- Ta2NbSiC4 in P3m1: r2SCAN single-crystal elastic constant C33 334.3 GPa, single-crystal elastic constant C44 64.44 GPa, ν<sub>H</sub> 0.322, longitudinal sound speed in the polycrystalline material 6.241 km s⁻¹, shear sound speed (polycrystalline) 3.195 km s⁻¹, Debye temperature from elastic constants 451.7 K
- InSc3N4 in R3m: PBEsol single-crystal elastic constant C33 233.4 GPa, single-crystal elastic constant C44 37.73 GPa, ν<sub>H</sub> 0.359, longitudinal sound speed in the polycrystalline material 6.872 km s⁻¹, shear sound speed (polycrystalline) 3.225 km s⁻¹, Debye temperature from elastic constants 442.9 K
- Mg<sub>2</sub>CuPt<sub>2</sub>MnTi<sub>2</sub> in P-4m2, #115: r2SCAN single-crystal elastic constant C33 217.0 GPa, single-crystal elastic constant C44 92.23 GPa, ν<sub>H</sub> 0.290, longitudinal sound speed in the polycrystalline material 5.248 km s⁻¹, shear sound speed (polycrystalline) 2.852 km s⁻¹, Debye temperature from elastic constants 387.3 K
- Ta4RhSi in I422: HSE06 single-crystal elastic constant C33 378.8 GPa, single-crystal elastic constant C44 101.5 GPa, ν<sub>H</sub> 0.328, longitudinal sound speed in the polycrystalline material 5.015 km s⁻¹, shear sound speed (polycrystalline) 2.540 km s⁻¹, Debye temperature from elastic constants 332.7 K